An O atom (bonded to 1 Ga and 2 Zn; to 2 Ga and 2 Zn without the defect; 3.38 Å from the defect) at an O vacancy (charge +2; the missing O was bonded to 1 In and 2 Zn; nearest metals Zn at 2.6 Å, Zn at 2.7 Å, In at 3.1 Å, Zn at 3.5 Å and Ga at 3.6 Å) in non-crystalline InGaZnO4 formed by cooling at 270 kelvin per picosecond was studied in r²SCAN (remark: such values missed their lab check; a learned potential made the glass; includes a lasting rearrangement of the glass), where its ¹⁷O quadrupole coupling C_Q (eQV_zz/h) equals 4.18 MHz and its η (EFG) equals 0.40.

An O atom (bonded to 2 Ga and 1 Zn at 1.81 to 1.98 Å) in amorphous Ga-Zn-O with Ga:Zn = 1:1 (non-defective cell, melt-quench realization 1) was studied in r2SCAN with semicore states (remark: such values missed their lab check; a learned potential made the glass), where its ¹⁷O quadrupole coupling C_Q (eQV_zz/h) equals 4.86 MHz.

An O atom (bonded to 1 In and 3 Zn at 1.96 to 2.20 Å) in amorphous In-Zn oxide (In:Zn = 1:5) (defect-free, quenched sample 2) was studied in r2SCAN with semicore states (remark: such values missed their lab check; a learned potential made the glass), where its ¹⁷O quadrupole coupling C_Q (eQV_zz/h) equals -1.95 MHz.

An O atom (bonded to 1 In and 2 Zn; 2.78 Å from the defect) at an O vacancy (charge 0; the missing O was bonded to 1 Ga and 3 Zn; nearest metals Zn at 1.5 Å, Zn at 1.6 Å, Zn at 1.6 Å, Ga at 2.7 Å and In at 3.5 Å) in amorphous In-Ga-Zn oxide (In:Ga:Zn = 1:2:1) was studied in r²SCAN (remark: such values missed their lab check; a learned potential made the glass), where its ¹⁷O quadrupole coupling C_Q (eQV_zz/h) equals 4.86 MHz and its η (EFG) equals 0.38.